First-principles data

Compound & Space group & Method & Remark & Result \\
\hline
CaFeSi$_4$O$_{10}$ & P4/ncc & r2SCAN+U & - & effective mass of electrons in the (001) plane 1.5 m_0; conduction-band effective mass along c 1.8 m_0 \\
Cu-Zn-Al compound Cu$_{10}$ZnAl$_6$ & P$\bar{3}$1m & r2SCAN & - & ρλ figure of merit along the worst transport axis 16.4 ×10⁻¹⁶ Ω m² \\
Pt3Au7 & C2/m & r2SCAN & - & ε$_2$^inter(0.5 eV) 68; ε$_2$^inter(0.75 eV) 40; ε$_2$^inter(1 eV) 31; ε$_2$^inter(1.25 eV) 29; ε$_2$^inter(1.5 eV) 24; ε$_2$^inter(2 eV) 16 \\
Sr-Ni-Rh compound SrNiRh & Imma & r2SCAN & - & average Bader volume per Sr atom 16.5 Å^3; average Bader volume per Ni atom 16.0 Å^3; average Bader volume per Rh atom 20.9 Å^3 \\
La-Mg-Pt-Ga compound LaMgPt$_4$Ga$_2$ & R$\bar{3}$m & r2SCAN & - & ε$_2$^inter(0.5 eV) 54; ε$_2$^inter(0.75 eV) 65; ε$_2$^inter(1 eV) 57; ε$_2$^inter(1.25 eV) 32; ε$_2$^inter(1.5 eV) 28; ε$_2$^inter(2 eV) 17 \\
FeScO$_3$ (iron scandium oxide) & P6$_3$/mmc & r2SCAN+U & - & ΔE to next VB (same spin) 0.00 eV \\
AgBiMoO$_5$ (silver bismuth molybdenum oxide) & C2/c & r2SCAN & - & average Bader volume per Ag atom 25.4 Å^3; average Bader volume per Bi atom 18.4 Å^3; average Bader volume per Mo atom 11.8 Å^3; average Bader volume per O atom 18.7 Å^3 \\
CsKTiSeS$_2$ & C2/m & r2SCAN+rVV10 & - & per-atom electron population of the occupied Cs(5p) states 6.0; normalized first moment of the occupied Cs 5p projected density of states about the VBM -7.43 eV; per-atom electron population of the occupied K(3p) states 6.0; normalized first moment of the occupied K 3p projected density of states about the VBM -12.85 eV; per-atom electron population of the occupied Ti(3d) states 2.7; normalized first moment of the occupied Ti 3d projected density of states about the VBM -1.80 eV \\
TaTe$_3$ (tantalum telluride) & P2$_1$/m & r2SCAN+rVV10 & - & electronic DOS at the Fermi energy 0.26 per eV per atom \\
La-Cu-Ag compound LaCu$_2$Ag$_2$ & I4/mmm & r2SCAN & - & volume-normalised absorption cross-section of a small spherical particle in water over 400–700 nm 26 μm²/μm³; volume-normalised absorption cross-section of a small spherical particle in water over 700–1350 nm 3.9 μm²/μm³ \\
Ti4SnP2S & P-6m2 & r2SCAN & metallic, and in good metals electrons carry most of the heat & B/G 1.75; longitudinal acoustic velocity 6.54 km s⁻¹; transverse elastic wave velocity v$_t$ 3.73 km s⁻¹; average sound velocity 4.14 km s⁻¹; θ$_{Debye}$ 482 K; κ$_{ph}$,min 1.2 W/(m K) \\
Zr-Rh-Pd-Zn compound Zr$_3$Rh$_2$PdZn$_3$ & P$\bar{6}$2m & r2SCAN & - & unscreened Drude plasma energy 3.41 eV; minimum principal-axis bare plasma energy ħω_p,min 2.88 eV; lowest plasmon energy ħω_pl 13.47 eV; solar energy absorption of an opaque layer 40 %; luminous transmittance of a 10 nm thick film 21 %; spectral width of the indefinite-permittivity range 0.00 eV \\
Ba$_4$Sm$_2$Cu$_2$O$_9$ (barium samarium copper oxide) & P$\bar{4}$n2 & r2SCAN & 4f levels left out & convex hull distance ΔE$_{hull}$ 0.0 meV/atom; crystallographic density D$_x$ 6.81 g/cm^3; net non-4f magnetic moment 0.00 μB per formula unit \\
Y-Zr compound YZr & Cmcm & r2SCAN & - & C44 33.7 GPa; C55 37.1 GPa; C66 25.8 GPa \\
SrPt$_3$Ge (strontium platinum germanide) & I4mm & r2SCAN & - & shortest Pt–Ge distance 2.36 Å; shortest Sr–Pt distance 3.08 Å \\
Y-Rh-Ga compound YRh$_2$Ga$_2$ & I4/mmm & r2SCAN & - & mean atomic volume 18 Å³ per atom \\
NbMnSi (niobium manganese silicide) & P4/nmm & r2SCAN & - & average Bader volume per Nb atom 14.9 Å^3; average Bader volume per Mn atom 11.2 Å^3; average Bader volume per Si atom 16.4 Å^3 \\
BiAuF$_8$ (bismuth gold fluoride) & P2$_1$/m & HSE06 & - & calculated E$_g$ 2.7 eV \\
K2NaBrF2 & P4/mmm & r2SCAN & - & E$_f$ -2.6 eV atom⁻¹ \\
Rb$_2$KMn$_2$F$_7$ (rubidium potassium manganese fluoride) & I4/mmm & r2SCAN+U & - & density of states effective mass for electrons 0.51 m_0; N$_c$ at 300 K 9.3e+18 cm⁻³; energy difference from the first conduction band to the next with the same spin 1.37 eV; effective mass (holes) 41 m_0; hole DOS effective mass 29 m_0; effective DOS N$_v$ (T = 300 K) 3.8e+21 cm⁻³ \\
Sc-Ga-Sn compound Sc$_2$Ga$_2$Sn & P4/mbm & r2SCAN & - & electronic DOS at the Fermi energy 0.35 per eV per atom \\
Ca5Au2Ge & I4/mcm & r2SCAN & - & ε$_2$^inter(0.5 eV) 84; ε$_2$^inter(0.75 eV) 42; ε$_2$^inter(1 eV) 25; ε$_2$^inter(1.25 eV) 14; ε$_2$^inter(1.5 eV) 11; ε$_2$^inter(2 eV) 16 \\
La-Mn-Ni compound LaMn$_2$Ni$_3$ & P6/mmm & r2SCAN & - & per-atom electron population of the occupied La(5d) states 2.5; mean energy of the filled lanthanum 5d states measured from the Fermi level -2.67 eV; per-atom electron population of the occupied La(4f) states 0.2; mean energy of the filled lanthanum 4f states measured from the Fermi level -1.80 eV; per-atom electron population of the occupied Mn(3d) states 5.6; mean energy of the filled manganese 3d states measured from the Fermi level -2.78 eV \\
AgCdCl$_3$ (silver cadmium chloride) & C2/m & r2SCAN+rVV10 shifted to the HSE06 gap & - & refractive index extrapolated to infinite wavelength 1.90; high-frequency dielectric constant ε$_∞$ 3.61; 589 nm refractive index 1.94; long-wavelength refractive-index anisotropy 0.058; birefringence at 589 nm 0.062; Abbe value 30 \\
Cs3Mg2Br7 & I4/mmm & r2SCAN+rVV10 & - & EFG V$_{zz}$ (Mg) -0.35 ×10²¹ V/m²; magnesium electric field gradient (EFG) asymmetry parameter 0.00; absolute value of the nuclear quadrupole coupling constant of magnesium 1.69 MHz; frequency of the uppermost Mg NQR line 0.506 MHz \\
zeta-FeZn$_{13}$ & - & r2SCAN & - & color coordinate L* 86; CIELAB a* (+ red, − green) 0.00; CIELAB b* (+ yellow, − blue) -1; chroma (C*$_{ab}$) 1 \\
Mg-Zr-Ni-Bi compound MgZrNi$_2$Bi$_2$ & I$\bar{4}$2d & r2SCAN with spin–orbit coupling & - & valence-band spin splitting 36 meV; spin-splitting coefficient α$_{VB}$ 0.57 eV Å; spin splitting of the conduction band 12 meV \\
Sr-La-Ag compound SrLa$_4$Ag$_5$ & P4/mmm & r2SCAN & - & shortest La–Ag distance 3.25 Å; shortest Sr–Ag distance 3.43 Å \\
Ca-Pt-Ga compound Ca$_2$Pt$_2$Ga & C2/c & r2SCAN & - & per-atom electron population of the occupied Pt(5d) states 9.2; mean energy of the filled platinum 5d states measured from the Fermi level -3.30 eV; per-atom electron population of the occupied Ga(4s) states 1.5; mean energy of the filled gallium 4s states measured from the Fermi level -6.41 eV; per-atom electron population of the occupied Ga(4p) states 2.7; mean energy of the filled gallium 4p states measured from the Fermi level -2.83 eV \\
Y2Al3Ge2 & C2/m & r2SCAN & - & ω$_p$ 4.35 eV; root mean square (RMS) electron velocity on the Fermi surface 7.10 ×10⁵ m/s; ρλ 19.4 ×10⁻¹⁶ Ω m²; minimum plasma frequency 3.82 eV; largest principal plasma frequency 4.90 eV; ρ$_{0λ}$ along the best axis 16.2 ×10⁻¹⁶ Ω m² \\
Li3ZrV2Se6 & C2/m & r2SCAN & - & effective mass of electrons 23.00 m_0 \\
Ba3SrSn2 & Ibam & r2SCAN shifted to the HSE06 gap & - & refractive index extrapolated to infinite wavelength 3.92; high-frequency dielectric constant ε$_∞$ 15.4; 589 nm refractive index 3.25; long-wavelength refractive-index anisotropy 0.220; birefringence at 589 nm 0.612; energy at which direct absorption first reaches 1 per micrometre 0.41 eV \\